We ran LDA on FeNi5As (iron nickel arsenide) in #123 (7.5 GPa) and found that its density of states within about 0.2 eV of the Fermi level is 0.560 states/eV per atom, its spin polarisation near the Fermi level is -25.65 % and its largest spin moment on one atom is 2.815 μB.
We ran LDA on wurtzite GaP in P63mc (at 6 GPa) and found that its hole mass (harmonic mean over directions) is 0.279 m_e. Experimentally, GaP (F-43m) at ambient pressure has a hole mass of 0.6 m_e (single value).